First-principles data

NbCo$_2$CdP$_3$ (space group P4/nmm) | r2SCAN+rVV10 | density: 6.76 g/cm³ | energy above competing phases: 213 meV/atom | cohesive energy: 4.51 eV/atom | states at Fermi level: 0.25 per eV per atom
CuSc$_3$O$_5$ (space group Pm) | DFT-r2SCAN | volume: 13 Å³ per atom
MnFe3O2(PO4)2 (space group P21/c) | r2SCAN+U | energy of formation: -2.1 eV per atom
Co$_5$Al$_2$Te$_3$ (space group P4/nmm) | r2SCAN+rVV10 | energy of formation: -0.2 eV per atom